Fe3GaAl2 (P4/mmm), biaxially strained by -1.2% in the (001) plane by HSE -> V/N 12.6 Å^3/atom
K3Cd2Cl7 (I4/mmm) by GGA-PBEsol -> heat of formation -1.56 eV atom⁻¹